DFT-r2SCAN run on InGaZnO4 (amorphous, low density, 4.75 g/cm³), H atom (neighbours In at 1.85 Å (which has 4 O), In at 2.04 Å (5 O); nearest O at 2.77 and 2.81 Å) at an O vacancy holding one H (charge -1; as H on metal; the missing O was bonded to 2 In and 1 Ga; nearest metals Ga at 1.9 Å, In at 2.0 Å, In at 2.2 Å, Zn at 3.3 Å and Zn at 3.4 Å) (remark: such values missed their lab check, which had only other elements; a learned potential made the glass; the structure isn't a minimum in HSE06; metals trap two of the electrons, and in HSE06 such forms are almost never as stable as charge +1) finished: ²H quadrupole coupling C_Q (eQV_zz/h) = 0.052 MHz, quadrupolar asymmetry parameter η_Q = 0.23
LAK on r2SCAN geometries run on amorphous indium-gallium oxide (1:2 In:Ga), H atom (neighbours Ga at 1.55 Å (which has 4 O); nearest O at 2.35 and 2.65 Å) at interstitial H (charge -1; as H on metal; nearest metals Ga at 1.5 Å, Ga at 2.2 Å, Ga at 2.8 Å, Ga at 3.1 Å and Ga at 3.7 Å) (remark: such values missed their lab check, which had only other elements; a learned potential made the glass; usually not the lowest form at this charge; includes a lasting rearrangement of the glass) finished: ²H quadrupole coupling C_Q (eQV_zz/h) = 0.092 MHz, quadrupolar asymmetry parameter η_Q = 0.05
DFT-r2SCAN run on amorphous In-Ga-Zn-O (In:Ga:Zn = 2:3:1), H atom (of a hydroxyl; nearest O at 1.004 and 1.64 Å; its O has Ga at 1.90 Å (which has 4 O), In at 2.12 Å (6 O)) at interstitial H (charge -1; as a hydroxyl; nearest metals Ga at 2.5 Å, In at 2.5 Å, Ga at 2.6 Å, Ga at 3.0 Å and Ga at 3.0 Å) (remark: such values missed their lab check, which had only other elements; a learned potential made the glass; it may ionize in a larger cell; metals trap two of the electrons, and in HSE06 such forms are almost never as stable as charge +1) finished: ²H quadrupole coupling C_Q (eQV_zz/h) = 0.180 MHz, quadrupolar asymmetry parameter η_Q = 0.09
LAK on r2SCAN geometries run on amorphous In-Ga-Zn-O (In:Ga:Zn = 5:1:3), H atom (neighbours Zn at 1.72 Å (which has 4 O), In at 1.97 Å (5 O); nearest O at 2.50 and 2.63 Å) at interstitial H (charge -1; as H on metal; nearest metals Zn at 1.7 Å, In at 2.0 Å, In at 3.0 Å, Zn at 3.1 Å and In at 3.5 Å) (remark: such values missed their lab check, which had only other elements; a learned potential made the glass; usually not the lowest form at this charge) finished: ²H quadrupole coupling C_Q (eQV_zz/h) = 0.040 MHz, quadrupolar asymmetry parameter η_Q = 0.81
LAK on r2SCAN geometries run on amorphous Ga-Zn oxide (Ga:Zn = 1:2), H atom (neighbours Zn at 1.69 Å (which has 3 O), Zn at 1.72 Å (4 O); nearest O at 2.54 and 2.59 Å) at interstitial H (charge -1; as H on metal; nearest metals Zn at 1.7 Å, Zn at 1.7 Å, Zn at 2.6 Å, Ga at 2.6 Å and Zn at 3.4 Å) (remark: such values missed their lab check, which had only other elements; a learned potential made the glass; usually not the lowest form at this charge) finished: ²H quadrupole coupling C_Q (eQV_zz/h) = -0.042 MHz, quadrupolar asymmetry parameter η_Q = 0.63
HSE06 on r2SCAN geometries run on amorphous In-Ga-Zn-O (In:Ga:Zn = 4:2:3), H atom (of a hydroxyl; nearest O at 0.994 and 1.71 Å; its O has Zn at 2.09 Å (which has 5 O), In at 2.18 Å (6 O), In at 2.34 Å (6 O)) at interstitial H (charge +1; as a hydroxyl; nearest metals Zn at 2.3 Å, In at 2.6 Å, In at 2.6 Å, Zn at 2.6 Å and In at 3.0 Å) (remark: such values missed their lab check, which had only other elements; a learned potential made the glass; the structure isn't a minimum in HSE06; includes a lasting rearrangement of the glass) finished: ²H quadrupole coupling C_Q (eQV_zz/h) = 0.208 MHz, quadrupolar asymmetry parameter η_Q = 0.06
LAK on r2SCAN geometries run on amorphous indium-zinc oxide (5:1 In:Zn), H atom (of a hydroxyl; nearest O at 1.000 and 1.62 Å; its O has Zn at 2.03 Å (which has 5 O), In at 2.18 Å (6 O), In at 2.36 Å (6 O)) at interstitial H (charge -1; as a hydroxyl; nearest metals Zn at 2.5 Å, In at 2.6 Å, In at 2.8 Å, In at 2.9 Å and In at 2.9 Å) (remark: such values missed their lab check, which had only other elements; a learned potential made the glass; it may ionize in a larger cell; metals trap two of the electrons, and in HSE06 such forms are almost never as stable as charge +1; includes a lasting rearrangement of the glass) finished: ²H quadrupole coupling C_Q (eQV_zz/h) = 0.188 MHz, quadrupolar asymmetry parameter η_Q = 0.02
LAK on r2SCAN geometries run on amorphous indium-gallium oxide (1:1 In:Ga), H atom (neighbours Ga at 1.67 Å (which has 4 O), In at 2.13 Å (5 O); nearest O at 2.69 and 2.71 Å) at an O vacancy holding one H (charge +1; as H on metal; the missing O was bonded to 1 In and 2 Ga; nearest metals Ga at 1.8 Å, Ga at 2.2 Å, In at 2.5 Å, Ga at 2.8 Å and In at 3.6 Å) (remark: such values missed their lab check, which had only other elements; a learned potential made the glass) finished: ²H quadrupole coupling C_Q (eQV_zz/h) = 0.077 MHz, quadrupolar asymmetry parameter η_Q = 0.06
DFT-r2SCAN run on amorphous In-Ga-Zn-O (In:Ga:Zn = 4:1:1), H atom (neighbours Zn at 1.91 Å (which has 4 O), In at 2.10 Å (5 O), In at 2.10 Å (5 O); nearest O at 2.58 and 2.66 Å) at an O vacancy holding one H (charge +1; as H on metal; the missing O was bonded to 3 In and 1 Zn; nearest metals Zn at 1.9 Å, In at 2.1 Å, In at 2.2 Å, In at 2.4 Å and In at 3.6 Å) (remark: such values missed their lab check, which had only other elements; a learned potential made the glass) finished: ²H quadrupole coupling C_Q (eQV_zz/h) = -0.015 MHz, quadrupolar asymmetry parameter η_Q = 0.53
LAK on r2SCAN geometries run on amorphous In-Ga-Zn-O (In:Ga:Zn = 3:1:1), H atom (neighbours In at 1.79 Å (which has 5 O), Ga at 1.84 Å (4 O); nearest O at 2.37 and 2.44 Å) at interstitial H (charge -1; as H on metal; nearest metals In at 1.8 Å, Ga at 1.8 Å, In at 3.1 Å, Ga at 3.1 Å and In at 3.4 Å) (remark: such values missed their lab check, which had only other elements; a learned potential made the glass; usually not the lowest form at this charge) finished: ²H quadrupole coupling C_Q (eQV_zz/h) = 0.059 MHz, quadrupolar asymmetry parameter η_Q = 0.43
HSE06 on r2SCAN geometries run on amorphous In-Ga-Zn-O (In:Ga:Zn = 1:1:2), H atom (neighbours Zn at 1.67 Å (which has 3 O), In at 1.88 Å (4 O); nearest O at 2.71 and 2.73 Å) at interstitial H (charge -1; as H on metal; nearest metals Zn at 1.7 Å, In at 1.9 Å, Zn at 2.7 Å, Ga at 2.9 Å and Zn at 3.4 Å) (remark: such values missed their lab check, which had only other elements; a learned potential made the glass; usually not the lowest form at this charge; includes a lasting rearrangement of the glass) finished: ²H quadrupole coupling C_Q (eQV_zz/h) = 0.064 MHz, quadrupolar asymmetry parameter η_Q = 0.28
DFT-r2SCAN run on amorphous gallium-zinc oxide (1:1 Ga:Zn), H atom (neighbours Zn at 1.61 Å (which has 3 O), Ga at 2.03 Å (4 O); nearest O at 2.52 and 2.59 Å) at an O vacancy holding one H (charge +1; as H on metal; the missing O was bonded to 2 Ga and 1 Zn; nearest metals Zn at 1.9 Å, Ga at 2.1 Å, Ga at 2.2 Å, Ga at 3.2 Å and Zn at 3.2 Å) (remark: such values missed their lab check, which had only other elements; a learned potential made the glass) finished: ²H quadrupole coupling C_Q (eQV_zz/h) = 0.068 MHz, quadrupolar asymmetry parameter η_Q = 0.03